Within PBE, ordered CsGeCl1.5I1.5 (#115) is found to have a softest optical mode frequency at q = 0 (negative if unstable) of -181.0 1/cm. When unstrained LiAlO2 (phase not stated) is measured, the refractive index is 1.6223 (at 589 nm, middle principal value). Within LDA, α-LiAlO2 (+0.5% biaxial strain parallel to (11-20)) is found to have a softest optical mode frequency at q = 0 (negative if unstable) of 254.2 1/cm, an average high-frequency dielectric constant of 3.084 and a directionally averaged long-wavelength refractive index of 1.756.